Computed values

Hf$_{2}$MoPd (P4/mmm, no. 123) by HISS (remark: without LO-TO splitting) -> top zone-centre optical mode 219 cm^-1